When TaNb5Sb6 (Cm) is calculated with PET-MAD-S 1.6 (machine-learned potential), the bulk modulus is 114 GPa. When ordered Mg0.5Zn0.5O (R-3m) is calculated with PET-OMAD-S (machine-learned potential), the bulk modulus is 175 GPa. When MnCl2 (R-3m) is measured, the bulk modulus is 17.8 GPa. When scacchite (manganese dichloride) is calculated with r²SCAN+rVV10 (remark: not the ground state), the bulk modulus is 25 GPa. We ran PET-OMat-S (machine-learned potential) on ordered Mg0.75Zn0.25Se (P-43m) and found that its bulk modulus is 47 GPa.